First-principles data

r²SCAN run on (XeF₂)(IF₅) (I4/m) finished: r²SCAN energy gap without spin-orbit interaction = 3.70 eV